Simulation summary

Q: What does r²SCAN ΔSCF on r²SCAN+rVV10 geometries give for a C atom (bonded to 3 H and O; one of 4 alike) of intact adsorbed Hf(OMe)4 on dehydrated amorphous SiO2 surface exposing strained silicon atoms and bearing 1.4 free OH groups per square nanometer (coverage 0.69 per nm²) (remark: not checked against measurements; one small patch, and a learned potential made the glass; the surface is metastable, as it has a lower form; at best metastable, as a reacted form is lower)?
A: The C 1s ΔBE vs. C bonded to 3 H and O in Hf(OMe)4 gas is 0.80 eV, the initial-state part of the C 1s shift (relative to C bonded to 3 H and O in gaseous Hf(OMe)4) is 1.38 eV and the final-state (screening) part of the C 1s shift (relative to C bonded to 3 H and O in gaseous Hf(OMe)4) is -0.58 eV.